Computed values

According to HSE06 hybrid DFT, NbCu4 (I4/m, tetragonal) has a ΔE_f of 0.2 eV atom⁻¹.